Simulation summary

compound & space group & method & remark & highest polar longitudinal frequency [cm-1] \\
\hline
orthorhombic GdSI & #59 & r2SCAN+rVV10 and HSE06 & - & 334 \\
Bi10O12(SeO4)3 & C2 & DFT (r2SCAN) & - & 904 \\
beta-bismuth trifluoride & - & DFT (r2SCAN) & - & 475 \\
monoclinic Ba2Hf3O8 & #12 & DFT (r2SCAN) & - & 643 \\
orthorhombic Bi2MoO6 & - & DFT (r2SCAN) & - & 947 \\
orthorhombic ordered AgSn0.5Si0.5S2 & #31 & DFT (r2SCAN) & - & 547 \\
tetragonal Ba4TiSb4 & #137 & r2SCAN and r2SCAN+rVV10 & - & 269 \\
tetragonal BeCdSi2As4 & #82 & DFT (r2SCAN) & - & 478 \\
orthorhombic Y3CoO6 & #36 & r2SCAN+U and HSE06 & - & 712 \\
defect chalcopyrite cadmium gallium selenide & - & r2SCAN and r2SCAN+rVV10 & - & 274 \\
hexagonal Cs3Mo2I9 & #194 & r2SCAN+U+rVV10 and HSE06 & - & 207 \\
C5A3 (pentacalcium trialuminate) & - & DFT (r2SCAN) & - & 945 \\
triclinic FeSi4As4 & #1 & DFT (r2SCAN) & - & 441 \\
Ge2SiSe6 & C2/c & r2SCAN and r2SCAN+rVV10 & - & 481 \\
orthorhombic Ca3SbP & #59 & r2SCAN and r2SCAN+rVV10 & - & 317 \\
Rb2Li14Pb3O14 & Immm & DFT (r2SCAN) & - & 699 \\
Hf2ZrNi4Sb4 & I-42m & DFT (r2SCAN) & - & 258 \\
triclinic CaSi2B2O8 & #2 & DFT (r2SCAN) & - & 1268 \\
orthorhombic Eu2Si5N8 & #31 & r2SCAN and HSE06 & has imaginary modes & 1165 \\
tetragonal KMnP & #129 & r2SCAN+rVV10 and HSE06 & - & 323 \\
ScInCrF6 & C2 & r2SCAN+U and HSE06 & - & 570 \\
triclinic ordered SnSe1.5S0.5 & #2 & r2SCAN and r2SCAN+rVV10 & - & 304 \\
triclinic CoSnF4 & #2 & r2SCAN+U and HSE06 & - & 514 \\
SrMoF6 & R-3 & r2SCAN+U and HSE06 & - & 648 \\